DFT results

| Crystal | Space group | Case | Method | Remark | Result | measured |
|---|---|---|---|---|---|---|
| AuCu3-type Al$_{3}$Pu | - | - | DFT (r2SCAN) | - | ΔE$_{f}$ -0.40 eV atom⁻¹ | Al3Pu (phase not stated): formation enthalpy -180.8 kJ/mol |
| Y$_{2}$Si$_{2}$O$_{7}$ | Fd-3m, cubic | - | B3LYP | - | theoretical minimum direct band gap 7.196 eV | - |
| C$_{4}$HP$_{5}$ | P2$_{1}$/c, monoclinic | - | DFT (r2SCAN) | doubtful: a missing or small moment may come from starting with too little spin, or none | theoretical VBM–CBM gap 0.00 eV | - |
| TiRu5Al4 | P4/mmm | at 2.5 GPa | MS-PBEl | - | electronic DOS in a window of about ±0.2 eV centered on the Fermi energy 0.722 states/eV per atom | - |
| Pd7PbAs2 | I4/mmm | - | DFT (LDA) | doubtful | electronic DOS in a window of about ±0.2 eV centered on the Fermi energy 0.426 states/eV per atom | - |
| TaGaSrS$_{5}$ | C2/c, monoclinic | - | DFT (r2SCAN) | - | harmonic mean of the directional hole effective masses 0.291 mₑ | - |
| K2YAsO4 | P2/m | - | LAK | - | theoretical VBM–CBM gap 1.86 eV | - |
| Cu2I4BrCl | Pm | - | DFT-PBEsol | - | ΔE$_{f}$ -0.37 eV atom⁻¹ | - |
| Zn$_{5}$Zr$_{4}$Hf | P4/mmm, tetragonal | - | DFT (r2SCAN) | - | theoretical VBM–CBM gap 0.00 eV | - |
| μ-Nb6Co7 | R-3m | at 5 GPa | PET-OMat-S (machine-learned potential) | - | cell volume per atom 13.4 Å^3/atom | - |
| Pb$_{2}$GeO$_{4}$ | Pnma, orthorhombic | - | SevenNet-0 (machine-learned potential) | without LO-TO splitting | maximum zone-center phonon frequency (no LO-TO splitting) 718 cm⁻¹ | - |
| BiHgSrNa | F-43m, cubic | biaxial ε$_{∥}$ = -1.5%, (001) plane | DFT-PBEsol | - | cell volume per atom 28.9 Å^3/atom | - |